amorphous In-Ga-Zn oxide (In:Ga:Zn = 3:2:1), O atom (of those within 4 Å) whose 1s level changes most at an O vacancy holding one H (charge -1; with two electrons trapped on metals); HSE06 on r2SCAN geometries (remark: such values missed their lab check; a learned potential made the glass; most sites may ionize in a larger cell; some sites include a lasting rearrangement of the glass; most sites are probably less stable than at charge +1); site-averaged magnitude of C_Q for ¹⁷O (6 sites): 3.75 MHz; lower end of the range of ¹⁷O C_Q magnitudes across 6 sites: 2.84 MHz; upper end of the range of ¹⁷O C_Q magnitudes across 6 sites: 5.21 MHz; ¹⁷O NQCC (C_Q) magnitude scatter (1σ, N = 6 sites): 1.04 MHz
amorphous In-Ga-Zn oxide (In:Ga:Zn = 2:1:3), O atom (of those within 4 Å) whose 1s level changes most at an O vacancy holding one H (charge +1); LAK on r2SCAN geometries (remark: such values missed their lab check; a learned potential made the glass); site-averaged magnitude of C_Q for ¹⁷O (6 sites): 3.37 MHz; lower end of the range of ¹⁷O C_Q magnitudes across 6 sites: 0.80 MHz; upper end of the range of ¹⁷O C_Q magnitudes across 6 sites: 5.25 MHz; ¹⁷O NQCC (C_Q) magnitude scatter (1σ, N = 6 sites): 1.71 MHz